DFT results

r2SCAN predicts that a neutral H interstitial in CaPt3B in P-6m2 (30-atom cell, from the pure elements) has a formation energy E_f of 0.60 eV. SevenNet-l3i5 (machine-learned potential) predicts that a neutral Se-on-Pt antisite (site 3 of 4) in Pt4TiSe8Te2 in P3m1 (45-atom cell, from the pure elements) (remark: doubtful: it includes the strain energy of another functional's geometry) has a formation energy E_f of 1.52 eV.